First-principles data

crystal & theory & remark & barrier to pass through the sheet from where it lands [eV] \\
\hline
one Cr atom on suspended single-layer 1T-HfS₂ with a closest-spaced pair of V_S, one per face & r2SCAN+rVV10 & not checked against measurements & 1.69 \\